First-principles data

[r²SCAN0] Cd₂Sn₃O₈ (space group C2/m), at 4.5 GPa: calculated VBM–CBM gap = 4.38 eV
[HSE06] HgZn₂Sn₂Te₅ (space group Imm2) (remark: doubtful): density of states N(E) averaged over approximately EF ± 0.2 eV = 0.220 states/eV per atom
[HSE12s] TaVGa (space group Imma), -0.5% biaxial strain in the (100) plane: calculated VBM–CBM gap = 0.00 eV
[HSE12s] palladium monogermanide (space group P2₁3): lowest Γ-point phonon frequency excluding acoustic modes (imaginary reported as negative) = 56.38 cm⁻¹
[HSE06] BaLaCuO₄ (space group I4mm) (remark: doubtful: it relaxed to a cell whose proportions differ from the given one's by over 8%): V/N = 14.1 Å3/atom
[HSE06+D3(BJ)] CeNI (space group P4/nmm): calculated VBM–CBM gap = 2.24 eV
[LDA] NbTi₃C₄ (space group Cmmm): V/N = 10.1 Å3/atom
[PET-OMat-S (machine-learned potential)] Ag5Co (space group P4/mmm): compression modulus = 96 GPa
[PBEsol] Ta₂S₅ (space group Cmmm): compression modulus = 81 GPa
[MACE-MPA-0 (machine-learned potential)] Tl₂PBi (space group I4̄2d): compression modulus = 35 GPa
[PET-OMAD-S (machine-learned potential)] Ca2Al3 (space group Fdd2): V/N = 23.9 Å3/atom
[LDA] Au3Pd2In (space group P-6m2), on the lattice of Au3Ag2In: density of states N(E) averaged over approximately EF ± 0.2 eV = 0.450 states/eV per atom
[LDA] Rb₃YBr₆ (space group R3̄) (remark: without LO-TO splitting): top zone-centre optical mode = 205 cm⁻¹
[SCAN] Ta₃Nb₂CN₄ (space group P3m1) (remark: doubtful: it includes the strain energy of another functional's geometry): formation energy = -1.12 eV/atom
[HSE12s] Ba₂Bi₂O₂TeS₂ (space group C2/m) (remark: doubtful): mh* (harmonic average over directions) = 0.552 m0
[r²SCAN] InAlP₂ (space group I4̄2d), -1.5% biaxial strain in the (001) plane (remark: without LO-TO splitting): top zone-centre optical mode = 450 cm⁻¹
[HSE06] LuZr₄ (space group I4/m): formation energy = 0.13 eV/atom
[optB86b-vdW] MoAl2 (space group Cmmm) (remark: doubtful: it includes the strain energy of another functional's geometry): formation energy = -0.16 eV/atom
[PBEsol] ZrGaTl2 (space group I4/mmm): formation energy = -0.11 eV/atom
[r²SCAN] monoclinic yttria, +2.25% shear strain between [100] and [010]: elastic strain energy = 2.164 meV atom⁻¹, shear stress = 2.240 GPa
[revTPSS] La₂Rh₃Ni (space group R3̄m): density of states N(E) averaged over approximately EF ± 0.2 eV = 0.572 states/eV per atom
[r²SCAN] Zn2GaAl3O8 (space group R-3m), +2.4% biaxial strain in the (0001) plane: V/N = 10.0 Å3/atom
[PBEsol] Sn₅PbSiO₈ (space group Imm2): V/N = 18.3 Å3/atom
[HSE06] AgB (space group R3̄m): calculated VBM–CBM gap = 0.00 eV